{"formula": "ferroelectric LN", "xc": "GGA-PBEsol", "relative energy vs. the R-3c polymorph [meV/atom]": -26.85}